{"formula": "pristine TiN(100)", "case": "reaction [C2H3O2]* + Hf(NMe2)4 → NMe2* + [C2H3O2]Hf(NMe2)3* (Hf(NMe2)4 = tetrakis(dimethylamido)hafnium) at a full inhibitor layer of acetic acid (bound by AcOH → C2H3O2* + ½ H2; 5.6 per nm²), less one molecule per cell,, simulation cell cross-section 1.78 nm²", "xc": "r²SCAN+rVV10", "interatomic distance between the reacting hafnium and oxygen atoms at the transition state [Å]": 2.26, "interatomic distance between the reacting nitrogen and titanium atoms at the transition state [Å]": 2.07, "interatomic distance between the reacting hafnium and nitrogen atoms at the transition state [Å]": 3.05}
{"formula": "NH₂/NH-terminated amorphous Si₃N₄ (4.3 NH₂/nm², 4.3 NH/nm²)", "case": "reaction [C11H19O2]* + HfCl4 → Cl* + [C11H19O2]HfCl3 at a full inhibitor layer of 2,2,6,6-tetramethyl-3,5-heptanedione (enol) (bound by Hthd + NH2* → C11H19O2* + NH3; 1.7 per nm²), less one molecule per cell,, simulation cell cross-section 1.16 nm²", "xc": "r²SCAN+rVV10", "remark": "one patch of a glass that a learned potential made; the reference layer relaxed to a lower form; the slab has a lower form", "interatomic distance between the reacting hafnium and oxygen atoms at the transition state [Å]": 4.04, "interatomic distance between the reacting chlorine and silicon atoms at the transition state [Å]": 2.76, "interatomic distance between the reacting hafnium and chlorine atoms at the transition state [Å]": 4.00, "interatomic distance between the reacting oxygen and silicon atoms at the transition state [Å]": 1.79}
{"formula": "amorphous SiO2 with 4.1 OH per nm²", "case": "reaction [C5H9O2]* + HfCl4 → Cl* + [C5H9O2]HfCl3 at a full inhibitor layer of pivalic acid (bound by tBuCOOH + OH* → C5H9O2* + H2O; 2.8 per nm²), less one molecule per cell,, 1.45 nm² cell", "xc": "r²SCAN+rVV10", "remark": "one patch of a glass that a learned potential made; the slab has a lower form", "interatomic distance between the reacting hafnium and oxygen atoms at the transition state [Å]": 2.41, "interatomic distance between the reacting chlorine and silicon atoms at the transition state [Å]": 2.57, "interatomic distance between the reacting hafnium and chlorine atoms at the transition state [Å]": 2.47, "interatomic distance between the reacting oxygen and silicon atoms at the transition state [Å]": 1.94}
{"formula": "amorphous HfO2 with 6.7 OH per nm²", "case": "reaction [C5H7O2]* + HfCp2Me2 → Me* + [C5H7O2]Hf(C5H5)2Me* (HfCp2Me2 = bis(cyclopentadienyl)dimethylhafnium) at a full inhibitor layer of acetylacetone (enol) (bound by Hacac + OH* → C5H7O2* + H2O; 3.3 per nm²), 1.19 nm² cell", "xc": "r²SCAN+rVV10", "remark": "an unconfirmed saddle; one patch of a glass that a learned potential made", "shorter reacting Hf–O bond distance at the saddle point [Å]": 2.22, "longer active Hf-O distance in the transition state [Å]": 4.26, "shorter reacting C–Hf bond distance at the saddle point [Å]": 2.49, "longer active C-Hf distance in the transition state [Å]": 2.60}
{"formula": "Mo(110) (clean surface)", "case": "reaction [CH2O]* + HfCl4 → Cl* + [CH2O]HfCl3* at a full inhibitor layer of trimethoxy(propyl)silane (bound by Si(nPr)(OMe)3 → SiC5H13O2* + CH2O* + ½ H2; 2.0 per nm²), simulation cell cross-section 1.54 nm²", "xc": "r²SCAN+rVV10", "interatomic distance between the reacting hafnium and oxygen atoms at the transition state [Å]": 3.11, "interatomic distance between the reacting hafnium and chlorine atoms at the transition state [Å]": 2.36, "interatomic distance between the reacting chlorine and molybdenum atoms at the transition state [Å]": 3.91, "interatomic distance between the reacting oxygen and molybdenum atoms at the transition state [Å]": 2.23}
{"formula": "hydroxylated m-ZrO₂(1̄11) surface (4.5 bridging OH/nm²)", "case": "reaction [C5H13O2Si]* + HfCl4 → Cl* + [C5H13O2Si]HfCl3* at a full inhibitor layer of trimethoxy(propyl)silane (bound by Si(nPr)(OMe)3 + H* → SiC5H13O2* + CH4O; 2.3 per nm²), less one molecule per cell,, simulation cell cross-section 1.33 nm²", "xc": "r²SCAN+rVV10", "interatomic distance between the reacting hafnium and oxygen atoms at the transition state [Å]": 2.78, "interatomic distance between the reacting chlorine and zirconium atoms at the transition state [Å]": 3.75, "interatomic distance between the reacting hafnium and chlorine atoms at the transition state [Å]": 2.43}
{"formula": "Cu(111) (clean surface)", "case": "reaction [C5H9O2]* + HfCp(NMe2)3 → NMe2* + [C5H9O2]Hf(C5H5)(NMe2)2* (HfCp(NMe2)3 = (cyclopentadienyl)tris(dimethylamido)hafnium) at a full inhibitor layer of pivalic acid (bound by tBuCOOH → C5H9O2* + ½ H2; 3.4 per nm²), simulation cell cross-section 1.48 nm²", "xc": "r²SCAN+rVV10", "remark": "a surface atom is drawn up, over an unknown barrier; an unconfirmed saddle", "interatomic distance between the reacting hafnium and oxygen atoms at the transition state [Å]": 2.17, "interatomic distance between the reacting hafnium and nitrogen atoms at the transition state [Å]": 2.21, "interatomic distance between the reacting nitrogen and copper atoms at the transition state [Å]": 2.79}
{"formula": "Ru(0001) (clean surface)", "case": "reaction [C2H5O]* + Hf(OtBu)4 → OtBu* + [C2H5O]Hf(OtBu)3 (Hf(OtBu)4 = tetrakis(tert-butoxo)hafnium) at a full inhibitor layer of ethanol (bound by EtOH → C2H5O* + ½ H2; 5.7 per nm²), less one molecule per cell,, simulation cell cross-section 1.57 nm²", "xc": "r²SCAN+rVV10", "remark": "an unconfirmed saddle", "shorter reacting Hf–O bond distance at the saddle point [Å]": 1.98, "longer active Hf-O distance in the transition state [Å]": 2.95, "interatomic distance between the reacting oxygen and ruthenium atoms at the transition state [Å]": 2.50}
{"formula": "Cu₂O(100) with a bridging OH density of 5.6 nm⁻², as a model of the native oxide on Cu", "case": "reaction HfCl4 → HfCl3* + Cl* at a full inhibitor layer of (dimethylamino)trimethylsilane (bound by SiMe3(NMe2) + H* → SiC3H9* + C2H7N; 2.8 per nm²), simulation cell cross-section 1.43 nm²", "xc": "r²SCAN+rVV10", "interatomic distance between the reacting hafnium and oxygen atoms at the transition state [Å]": 2.87, "interatomic distance between the reacting chlorine and copper atoms at the transition state [Å]": 3.68, "interatomic distance between the reacting hafnium and chlorine atoms at the transition state [Å]": 2.40, "interatomic distance between the reacting oxygen and copper atoms at the transition state [Å]": 1.92}
{"formula": "Pt(111) (clean surface)", "case": "reaction [C6H15O3Si]* + Hf(NMe2)4 → NMe2* + [C6H15O3Si]Hf(NMe2)3* (Hf(NMe2)4 = tetrakis(dimethylamido)hafnium) at a full inhibitor layer of trimethoxy(propyl)silane (bound by Si(nPr)(OMe)3 → SiC6H15O3* + ½ H2; 1.8 per nm²), simulation cell cross-section 1.67 nm²", "xc": "r²SCAN+rVV10", "remark": "an unconfirmed saddle", "interatomic distance between the reacting hafnium and oxygen atoms at the transition state [Å]": 3.73, "interatomic distance between the reacting hafnium and nitrogen atoms at the transition state [Å]": 2.33, "interatomic distance between the reacting nitrogen and platinum atoms at the transition state [Å]": 2.56}
{"formula": "bare W(110)", "case": "reaction [C3H7O]* + HfCl4 → Cl* + [C3H7O]HfCl3 at a full inhibitor layer of isopropanol (bound by iPrOH → C3H7O* + ½ H2; 4.0 per nm²), 1.48 nm² cell", "xc": "r²SCAN+rVV10", "remark": "an unconfirmed saddle", "interatomic distance between the reacting hafnium and oxygen atoms at the transition state [Å]": 3.04, "interatomic distance between the reacting hafnium and chlorine atoms at the transition state [Å]": 2.37, "interatomic distance between the reacting chlorine and tungsten atoms at the transition state [Å]": 3.67}